Calculated properties

Calculations on the reaction In-O + HF → In-F + H-O of one molecule with one In-O bond in In$_2$O$_3$ in the amorphous state (avg. over 3 typical bond sites) with r2SCAN on r2SCAN+rVV10 geometries (remark: the same calculation in r2SCAN+rVV10 missed its lab check on reaction energies; a learned potential made the glass; the search is unsure in glasses with a metal; at some sites the attacked bond doesn't fully break) yield a reaction energy (from the free gas and the empty glass, negative if favourable) of 0.05 eV.
With ωB97M-V//ωB97X-D3(BJ), we obtain for the gas-phase ion-pair formation e⁻ + SnH2(NMe2)2 → SnH(NMe2)2⁺ + H⁻ + e⁻ (remark: not checked against measurements) a thermochemical threshold energy at 0 K of 8.54 eV.
Calculations on *SiHN(CH$_3$)$_2$ → *SiN(CH$_3$)$_2$ + *H on NiSi$_2$(111) (Si-terminated) with r2SCAN+rVV10//rev-vdW-DF2 (remark: the same calculation in rev-vdW-DF2 missed its lab check) yield an activation barrier from the adsorbed reactant of 0.59 eV.
With DFT-PBEsol, we obtain for Ca/Ti co-substituted AlN in the layered hexagonal phase, kept flat, with cation-site fractions of 8.33% and 8.33%, respectively (relaxed lattice parameters and positions (zero stress), one Al$_{40}$Ca$_4$Ti$_4$N$_{48}$ SQS, no configurational averaging) (remark: not checked against measurements) a lattice constant a of 3.371 Å and a lattice constant c of 4.223 Å.
Calculations on Zn,O-codoped wurtzite GaN with 2.08% of the cation sites occupied by Zn and 2.08% of the anion sites by O (relaxed lattice parameters and positions (zero stress), one Ga$_{47}$ZnN$_{47}$O SQS, no configurational averaging) with DFT-HSE06 (remark: not checked against measurements) yield an electromechanical coupling kt² of 1.7 %.
Calculations on the gas-phase dissociative ionization e⁻ + SeCl(SH) → SeCl⁺ + SH + 2 e⁻ with CCSD(T)//ωB97X-D3(BJ) (remark: not checked against measurements) yield a thermochemical threshold energy at 0 K of 11.68 eV.
With HSE06+D3(BJ)//r2SCAN+rVV10, we obtain for a 4-atom Mn cluster on α-cristobalite SiO2(101) with 4.9 single silanols per nm² (unreacted with the surface) (remark: the same calculation in r2SCAN+rVV10 missed its lab check; rests on an intact structure that is metastable against reacting with the surface; the program warned about an electronic state; its magnetic state differs between methods) an energy of the heaped or upright form less the flat-lying form of -0.89 eV.
With transition-state theory on rev-vdW-DF2//r2SCAN+rVV10 (no better than guessing on published processes), we obtain for the initial uptake of tricarbonyl(trimethylenemethane)ruthenium after the inhibitor butyl(dimethylamino)dimethylsilane (100 Pa; a full layer wherever it stays) on bare TiN(100) versus amorphous SiO$_2$ with 4.1 OH per nm² (at 10 Pa precursor) (remark: this method missed its lab check on sticking probabilities; first steps on ideal surfaces, not a film's selectivity; one patch of a glass that a learned potential made; the limits are for a further step that takes 1 s or no time; the reference surface relaxed to a lower form; the slab has a lower form; this approach missed its lab check on selectivity; uptake on SiO2 is rough) a lower limit of log10 of the uptake rate on TiN(100) over that on SiO2 (150 °C) of 12.8, a lower limit of log10 of the uptake rate on TiN(100) over that on SiO2 (250 °C) of 8.1, a lower limit of log10 of the uptake rate on TiN(100) over that on SiO2 (350 °C) of 4.9, a upper limit of log10 of the uptake rate on TiN(100) over that on SiO2 (150 °C) of 23.3, a upper limit of log10 of the uptake rate on TiN(100) over that on SiO2 (250 °C) of 21.1 and a upper limit of log10 of the uptake rate on TiN(100) over that on SiO2 (350 °C) of 19.6.
Calculations on Sb_3 cluster on the clean Ti-terminated TiN(111) surface (best structure from the search, no reaction with the substrate) with r2SCAN+rVV10 (remark: this method missed its lab check; the slab's magnetism may be an artefact) yield a binding energy per atom against isolated adatoms (positive if bound) of 0.02 eV, an energy to detach one atom as an isolated adatom of 0.06 eV and a binding energy per atom against free atoms (positive if bound) of 4.85 eV.
Calculations on F on O's site next to a vacancy of Al in α-Al2O3 (R-3c) (charge 0, spin 1, about C1 symmetry, nucleus: Al with 6 O at 1.82 to 1.99 Å, 1.93 Å from the atom with the most spin) with r2SCAN on HSE06 geometries (remark: the isotropic part lacks core polarization) yield an isotropic ²⁷Al hyperfine coupling a of -10.6 MHz and an axial ²⁷Al hyperfine coupling b (A∥ = a + 2b) of 0.57 MHz.
With harmonic transition-state theory on RPBE//rev-vdW-DF2, we obtain for the reaction MoCp(CO)2(NO)* → Mo(CO)2(NO)* + (Cp)* on Mo(111) (remark: it probably has a faster way to split) a log10 of the forward rate constant in s⁻¹ (200 °C) of 7.5, a log10 of the forward rate constant in s⁻¹ (300 °C) of 8.6, a log10 of the forward rate constant in s⁻¹ (400 °C) of 9.4, a log10 of the backward rate constant in s⁻¹ (300 °C, per site at unit coverages) of 4.2 and a log10 of the reaction probability per collision from the gas (300 °C) of 0.0.
With DFT-PBEsol, we obtain for the band of the bend of SiH bonded to three Si (4 modes per cell) at the reacting site after the step H* + H* → H2(g) (with one atom from each of two neighbouring top atoms that aren't dimerised (SiH-H and SiH-H); each site atom also has an outer H) on H-covered Si(001)-2×1 (2.4 nm² cell) (remark: not checked against measurements; the product may have lower forms; rough, from few k-points) an infrared intensity (per cell, summed over both in-plane directions) of 1200 km/mol.
With CCSD(T)//PBE0-D3(BJ), we obtain for the gas-phase reaction SiH3(NHEt) → SiH3 + NHEt (remark: not checked against measurements) a bond dissociation enthalpy at 298 K of 399.3 kJ/mol.
Calculations on the removal of one surface atom as GeH(g) on initially bare Si0.5Ge0.5(100), with buckled dimers (p(2×2)), after adsorbing 4.9 HF per nm² (lateral cell area of 1.23 nm²) with RPBE//r2SCAN+rVV10 (remark: not checked against measurements; a rebuilt layer, which a real surface needn't reach; an upper bound; one random arrangement of the alloy) yield a removal energy (at the easiest site found, with any ligands taken from the surface) of 3.80 eV.
With r2SCAN-D4//ωB97X-D3(BJ), we obtain for the reactant complex of the gas-phase oxidative addition MoCp2 + SiH2Cl2 → MoH(SiHCl2)Cp2 (S = 1) (remark: not checked against measurements) an enthalpy at 298 K relative to the separated reactants of -13.7 kJ/mol.
Calculations on Mg single atom on defective free-standing 1H-WSe$_2$ monolayer with a four-atom vacancy (1 W + 3 neighbouring Se) cut from the upper side (in its adsorbed configuration, reached from the upper face) with r2SCAN+rVV10 (remark: this method missed its lab check) yield a height above the sheet's mid-plane of 0.48 Å.